According to r2SCAN+rVV10, Sr₆Ag₂NS in P2₁/c, No. 14 has an electrons per atom (filled shells, Ag 4d) of 9.9, a band centre from the Fermi level (filled shells, Ag 4d) of -4.78 eV, an electrons per atom (filled shells, N 2p) of 4.9, a band centre from the Fermi level (filled shells, N 2p) of -1.98 eV, an electrons per atom (filled shells, S 3p) of 5.4 and a band centre from the Fermi level (filled shells, S 3p) of -3.83 eV.

At the r²SCAN level, ZrFe₂GeC in Cmcm, No. 63 shows an electrons per atom (filled shells, Ge 4p) of 3.2, a band centre from the Fermi level (filled shells, Ge 4p) of -3.99 eV, an electrons per atom (filled shells, C 2p) of 3.4 and a band centre from the Fermi level (filled shells, C 2p) of -4.24 eV.